First-principles data

| Crystal | Space group | Method | Remark | Mixing energy relative to TaTiO4 and VTiO4 in the Cmmm structure [meV atom⁻¹] |
|---|---|---|---|---|
| TaVTi2O8 | Immm | r2SCAN | doubtful: it includes the strain energy of another functional's geometry | -100.4 |